Calculated properties

1. ferroelectric o-phase (Pca21) Hf0.5Zr0.5O2 (001) layer between two grounded N-terminated TiN (111) contacts, 8 cation planes thick, ordered alloy, rock-salt TiN strained to fit the film, abrupt single-domain model, polarization counted from cubic fluorite, with 1/2 H added for each outermost cation at its top interface, polarized away from the top interface, at the interface that the polarization points away from: r²SCAN+rVV10 (remark: not checked against measurements; an electrode reconstructed; the film reconstructed here) areal density of contacts from the film's H to the electrode's N 3.8 per nm², shortest length of contacts from the film's H to the electrode's N 1.03 Å, mean length of contacts from the film's H to the electrode's N 1.03 Å, areal density of contacts from the film's O to the electrode's Ti 7.6 per nm², shortest length of contacts from the film's O to the electrode's Ti 1.90 Å, mean length of contacts from the film's O to the electrode's Ti 1.98 Å